Simulation summary

At the HSE06 level, the Ga–Zr complex (Ga(Al)–Zr(Al)) in wurtzite aluminum nitride (space group P6₃mc) (charge 0, spin 1/2, about Cs symmetry, nucleus: Al with 4 N at 1.87 to 1.92 Å, 3.0 Å from the atom with the most spin) (remark: the isotropic part lacks core polarization) shows a principal ²⁷Al hyperfine coupling of smallest magnitude of 25.1 MHz, an aluminum-27 A-tensor principal value ranked second by magnitude of 25.7 MHz and a largest-magnitude principal component of A(²⁷Al) of 26.6 MHz.
According to r2SCAN+rVV10, the reaction Ti(NMe2)4 → Ti(NMe2)3* + NMe2* (dissociative adsorption) on adsorbate-free Ir(111) (1.02 nm² slab cell) (remark: crowded by its periodic images; the saddle may be that of another motion) has a TS bond length of the Ti–N bond that is cleaved of 3.84 Å and a lower bound on the imaginary vibrational wavenumber of the transition state of 156 1/cm.
According to r²SCAN, a Ga atom (neighbours O at 1.78, 1.83 and 1.88 Å; H at 2.08 Å; nearest metal In at 2.72 Å; 2.08 Å from the defect) at an O vacancy holding one H (charge 0; as H on metal; the missing O was bonded to 2 In and 1 Ga; nearest metals In at 2.0 Å, In at 2.1 Å, Ga at 2.2 Å, Ga at 3.4 Å and In at 3.5 Å) in a-InGaZnO₄ (cooling rate 270 K/ps) (remark: not checked against measurements; a learned potential made the glass; the structure isn't a minimum in HSE06; this method's Ga and In couplings were 30 to 70% too small in two measured radicals; the isotropic part lacks core polarization; this form is never the stable one in HSE06) has an a_iso for ⁶⁹Ga of 464 MHz, a smallest-magnitude principal value of the ⁶⁹Ga hyperfine tensor of 427 MHz, a principal ⁶⁹Ga hyperfine coupling constant of intermediate magnitude of 434 MHz and a largest-magnitude ⁶⁹Ga A-tensor principal component of 532 MHz.
According to ωB97M-V//ωB97X-D3(BJ), the gas-phase dissociation Pd(MeCp)(allyl)⁻ (rearranged) → Pd(MeCp) + allyl⁻ (remark: not checked against measurements) has a ΔE_diss(0 K) of 2.83 eV.
According to r²SCAN, a Zn atom (with a share of the trapped electrons; neighbours O at 1.95, 1.97 and 2.12 Å; nearest metal Zn at 2.60 Å; 1.74 Å from the defect) at an O vacancy (charge 0; the missing O was bonded to 4 Zn; nearest metals Zn at 1.5 Å, Zn at 1.6 Å, Zn at 1.7 Å, Zn at 2.9 Å and Zn at 3.2 Å) in amorphous InGaZnO_x (In/Ga/Zn molar ratio 5/1/6) (remark: such values missed their lab check; a learned potential made the glass) has a ⁶⁷Zn C_Q of 18.9 MHz and an asymmetry η_Q of the quadrupole coupling tensor of 0.24.
According to ωB97X-D3(BJ), the TS of the protolysis Ru(OH)₂Cl₂(g) + H₂O(g) → Ru(OH)₃Cl(g) + HCl(g) (singlet PES) has a forming H–Cl bond length of 1.55 Å and a Mayer bond order (MBO) of the H–Cl bond being formed of 0.54.
According to HSE06, the fluorine-on-oxygen substitutional defect in amorphous indium-gallium-zinc oxide (In:Ga:Zn molar ratio of 3:2:1) (3-fold O site, pre-defect distances 1.86/1.95 Å to Ga and 2.15 Å to In) (remark: a learned potential made the glass; not checked against measurements; one site in one model; a lower form exists; includes a lasting rearrangement of the glass) has a Fermi level, counted upwards from the conduction band minimum, at which the ion takes two electrons and parts into a neutral O vacancy and a distant ion (charge +1) of 0.92 eV.
At the RPBE//rev-vdW-DF2 level, the reaction Al(CH3CH(CH2)CH3)3* → Al(CH3CH(CH2)CH3)2* + CH3CH(CH2)CH3* on Al/Ni-terminated NiAl(110) precovered with 1.8 CH3CH(CH2)CH3 per nm² (simulation cell of 1.64 nm² in the surface plane) (remark: the clean surface's value is doubtful) shows a transition-state energy relative to that on the clean surface, both referenced to the gas phase of 0.39 eV.
According to r2SCAN (VASP), nitrogen interstitial at a coherent twin boundary (CTB) lying on (111) in Au (gold) (space group Fm3̄m) (remark: not checked against measurements) has a segregation energy at the lowest-energy site in the fault (negative = bound) of -0.073 eV.
According to HSE06 on r2SCAN geometries, an O atom (bonded to 3 In; 2.94 Å from the defect) at an O vacancy holding one H (charge +1; as H on metal; the missing O was bonded to 2 In and 1 Ga; nearest metals Ga at 1.9 Å, In at 2.1 Å, In at 2.4 Å, Ga at 3.0 Å and In at 3.1 Å) in non-crystalline In-Ga oxide of metal composition In:Ga = 2:1 (remark: such values missed their lab check; a learned potential made the glass) has a ¹⁷O quadrupole coupling constant (C_Q) of 6.60 MHz.
At the r2SCAN on r2SCAN+rVV10 geometries level, 2H-MoTe2 (P63/mmc) with P on 1% of the Te sites (2.6×10²⁰ cm⁻³) (bulk layered crystal, periodic array of neutral dopants, at the undoped r2SCAN+rVV10 lattice, no spin-orbit coupling) (remark: not checked against measurements; the valence band edge is ill-defined) shows a shift due to doping of the lowest-energy minority-spin level arising from the splitting of the valence band maximum (VBM) of -0.085 eV, a minority-spin spectral weight carried by the lowest level arising from the splitting of the valence band maximum (VBM) of 65 %, a shift of the second-lowest minority-spin VBM-derived level upon doping of 0.263 eV and a spectral weight of the 2nd-lowest sublevel of the split VB edge for minority spin of 32 %.
According to HSE06 on r2SCAN geometries, a Zn atom (bonded to 3 O and 1 H; to 4 O without the defect; 1.97 Å from the defect) at an O vacancy holding two H (charge +2; as one H on metal and a hydroxyl; the missing O was bonded to 2 In and 2 Zn; nearest metals In at 1.9 Å, Zn at 2.1 Å, Zn at 2.2 Å, In at 2.6 Å and Zn at 3.7 Å) in amorphous InGaZnO_x (In/Ga/Zn molar ratio 5/1/3) (remark: such values missed their lab check; a learned potential made the glass) has a ⁶⁷Zn C_Q of 31.0 MHz.
At the rev-vdW-DF2 level, the band of the antisymmetric N-H stretch of weakly hydrogen-bonded NH2 bonded to Si (4 modes per cell) at the reacting site before the step N-H* + HfCl4 → N-HfCl3* + HCl on (0001) face of beta-Si₃N₄ carrying 6.0 NH₂ sites and 6.0 NH sites per nm² (lateral cell size 1.5 nm²) shows a ⟨d⟩ of the stretching bonds of 1.021 Å.
At the PBEsol on HSE06 geometries level, substitutional Ir on the Ga site (Ir(Ga)) in wurtzite gallium nitride (space group P6₃mc) (charge 0, spin 1, about Cs symmetry, nucleus: Ir with 4 N at 2.02 to 2.13 Å, part of the defect and with the most spin) shows a local spin population from Voronoi analysis of 1.096 electrons.
According to HSE06 on r2SCAN geometries, an O atom (bonded to 3 Ga at 1.80 to 1.91 Å) in non-crystalline Ga-Zn oxide of metal composition Ga:Zn = 5:1 (quenched, defect-free, sample ID 7) (remark: such values missed their lab check; a learned potential made the glass) has a ¹⁷O quadrupole coupling constant (C_Q) of 4.97 MHz.
At the rev-vdW-DF2 level, a F monomer on bare ZrN(100) (remark: not checked against measurements; the program warned about an electronic state) shows an adsorption energy referenced to the isolated gas-phase atom (negative if bound) of -6.127 eV.
According to harmonic transition-state theory on rev-vdW-DF2, CpRu(CO)2Et* → CpRu(CO)2(CHCH3)* + H* on Ru(0001) with 7.5 NH per nm² preadsorbed (simulation cell of 1.59 nm² in the surface plane) (remark: this method missed its lab check on clean surfaces' barriers; the layer has a lower arrangement that the search missed; only an estimate, as no saddle converged; may be too fast, as any rise to the separated fragments isn't counted) has a log10(k_1/s⁻¹), forward step, T = 200 °C of 7.7, a log10(k_1/s⁻¹), forward step, T = 300 °C of 8.6, a log10(k_1/s⁻¹), forward step, T = 400 °C of 9.3 and a log₁₀ of the reaction probability per gas-surface collision at 300 °C, without blocking by the layer of 0.0.
At the PBEsol level, the band of the antisymmetric Si-O stretch of O bonded to two Si (one mode per cell) at the reacting site after the step O-H* + Si(nPr)(OMe)3 → O-Si(OMe)3* + C3H8 on hydroxylated α-cristobalite SiO₂(101) (single silanols, 4.9 OH/nm²) (lateral cell size 1.6 nm²) (remark: the product may have lower forms) shows a ⟨d⟩ of the stretching bonds of 1.622 Å.
According to r²SCAN, an In atom (bonded to 5 O; to 6 O without the defect; 2.76 Å from the defect) at an O vacancy (charge +2; the missing O was bonded to 4 In; nearest metals In at 2.2 Å, In at 2.4 Å, In at 2.5 Å, In at 2.8 Å and Zn at 3.3 Å) in amorphous InGaZnO_x (In/Ga/Zn molar ratio 3/1/1) (remark: such values missed their lab check, which had only other elements; a learned potential made the glass; includes a lasting rearrangement of the glass) has a ¹¹⁵In quadrupole coupling C_Q (eQV_zz/h) of 307 MHz and an asymmetry η_Q of the quadrupole coupling tensor of 0.48.
At the LDA level, monolayer Si₂STe in the SnS structure, Si and S on top, Si and Te at the bottom (uniform P reversal, clamped lattice) (remark: not checked against measurements; the gap closes away from the polar form, so it's sensitive to the k-mesh) shows a polarisation switching barrier of 132.91 meV per 4-atom cell.
According to rev-vdW-DF2, an ordered monolayer of the alkyne C20H38 (R-C≡CH → RCC* + ½ H2, R = octadecyl) on (111) face of bare platinum (molecular coverage 4.28 nm⁻², 2 per periodic cell) (remark: this kind of calculation missed its lab check; such tilts were far too large; includes a rearrangement of the surface) has an average tail tilt angle from the surface normal of 40 deg.
According to r2SCAN ΔSCF on r2SCAN+rVV10 geometries, a C atom (in C2H6N; bonded to 3 H and N; one of 2 alike) of the adsorbed product of the step Sn(NMe2)4 → Sn(NMe2)3* + NMe2* on bare (101̄0) facet of hexagonal wurtzite ZnO (adsorption density 0.75 nm⁻²) (remark: its lab check passed, but had no case like this; the product may have lower forms) has a C 1s core ionization energy (relative to the vacuum level of the surface with no adsorbate, calibrated using one experimental peak) of 290.10 eV.
At the ωB97M-V/SMD//B3LYP-D4 level, the intermediate in the aqueous oxidation of the Ge-Si bond of GeH(SiH3)2-SiH3 (a cluster model of SiGe) by H2O2 with F⁻ (3 further explicit waters, etchant at 1 mol/L, its parts already together, multistep oxidation; at this point: with the bond whole) shows a WBI(Ge–Si_leaving) of 0.67, an intrinsic atomic orbital partial charge on the central germanium atom of -0.27 e and an IAO charge on the leaving Si of 0.78 e.
According to HSE06, V_O + H near the interface of a-SiO₂ on a-InGaZnO₄ (model 2) (depth in a-InGaZnO₄ = 6.6 Å, relative to interface 1) (remark: one site in one model; the defect moves or rebonds away from this site; a lower structure may be missing; the passivant doesn't stay bonded at the defect; an unsure charge correction; its depth differs with its charge; not checked against measurements) has an energy to release H to an interstitial site 5.0 Å into amorphous InGaZnO₄, Fermi level at the VBM of amorphous InGaZnO₄ of 0.02 eV, an E_b (positive if bound) vs. interstitial H 5.0 Å into amorphous InGaZnO₄, E_F at mid-gap of amorphous InGaZnO₄ of 0.02 eV and an E_B, positive when bound, relative to interstitial H 5.0 Å deep in amorphous InGaZnO₄, E_F = E_CBM of amorphous InGaZnO₄ of 0.02 eV.
According to HISS, Zn on Y's site in cubic Y2O3 (space group Ia-3) (on the Y site with 6 O neighbours at a mean 2.28 Å, net spin 1 μB at charge -2 and 0 μB at charge -3) (remark: it has rearranged away from the named sites; one charge is never the lowest (negative U); such barriers missed their lab check, and real ones can be far lower) has a classical barrier for electron capture at charge state -2 (configuration-coordinate diagram) of 0.19 eV and a Marcus electron-capture barrier, q = -2 of 0.16 eV.
According to r2SCAN on HSE06 geometries, the vacancy–H complex (Va(Ga)–Hᵢ) in zinc blende gallium phosphide (charge -1, spin 1/2, about Cs symmetry, nucleus: Ga with 4 P at 2.35 to 2.38 Å, 2.35 Å from the atom with the most spin, mean of 2 alike) has a local spin population from Voronoi analysis of 0.009 electrons.
At the LDA level, α-In₂Se₃-like monolayer Al₂O₃ (uniform P reversal, clamped lattice) (remark: not checked against measurements) shows a polarisation reversal barrier of 54.92 meV per 5-atom cell.
According to PBEsol ΔSCF on r2SCAN+rVV10 geometries, a surface Hf atom (bonded to 4 O and 2 F, and to Cl of the adsorbate; 1.0 Å below the adsorbate-free surface's top heavy atom; Hf-O 2.02 to 2.24 Å, Hf-F 2.08 to 2.11 Å, Hf-adsorbate Cl 2.75 Å) beside intact adsorbed AlCl3 on fluorinated monoclinic HfO2(001), with 7.6 bridging F per nm² (coverage 0.95 per nm²) (remark: its lab check passed, but had no case like this; one of several forms of this termination; the surface is metastable, as it has a lower form; less sure for a transition metal in a compound) has a Hf 4f7/2 binding energy shift relative to the substrate peak of 0.60 eV.
According to LAK on r2SCAN geometries, Ce-doped Zn₂SnO₄ (P₄₁₂₂), 12.5% Ce_Zn, 3.1×10²¹ cm⁻³ (periodically repeated neutral dopants, site with 4 O neighbors, r2SCAN lattice constants of the pristine host, no SOC) (remark: not checked against measurements; the mass is rough, as the band is strongly mixed) has a Fermi velocity relative to that of the undoped band, corrected for supercell zone folding of 0.95.
According to r²SCAN, an O atom (bonded to 1 In and 2 Ga; 3.91 Å from the defect) at interstitial H (charge -1; as a hydroxyl; nearest metals Ga at 2.5 Å, Ga at 2.6 Å, In at 2.6 Å, Ga at 2.8 Å and In at 2.8 Å) in non-crystalline In-Ga oxide of metal composition In:Ga = 1:2 (remark: not checked against measurements; a learned potential made the glass; metals trap two of the electrons, and in HSE06 such forms are almost never as stable as charge +1; includes a lasting rearrangement of the glass; without the cell's charged background, about 0.2 eV higher per unit of positive charge; with the core hole its sign may differ) has an O 1s BE shift (initial state only) vs. mean O BE of the defect-free film of -0.11 eV and an O 1s binding energy shift in the initial-state approximation, relative to the same atom without the defect of -0.10 eV.
According to HSE06 on r2SCAN geometries, 4H-SiC (P63mc) doped with 7.6×10²⁰ cm⁻³ Te (1.56% of the C sublattice) (neutral dopants in a periodic supercell, hexagonal site with 4 Si neighbours, lattice fixed at the undoped host's r2SCAN values, site symmetry m, without spin-orbit coupling) (remark: not checked against measurements; another form is close in energy, and other methods may prefer it) has a shift on doping of the fourth-lowest level into which the conduction band edge splits of 0.120 eV and a weight in the spectral function of the fourth-lowest split conduction-band-edge level of 8 %.
At the dielectric-dependent r2SCAN hybrid on r2SCAN geometries level, As-site Ga at the Ga core of the perfect 60° dislocation with a full lattice Burgers vector in GaAs (gallium arsenide) (space group F4̄3m) (Burgers vector 1/2⟨110⟩, line along ⟨110⟩, glide plane (111), core structure: glide set, with a 5/7 ring and a single period, one defect per 16.0 Å of line) (remark: the same calculation in r2SCAN missed its lab check in Si; includes the potential of a charged line, which depends on the cell) shows a dislocation binding energy with the Fermi level at the middle of the band gap, positive if attractive, defect charge -1 in the bulk and -2 at the dislocation core of 1.15 eV.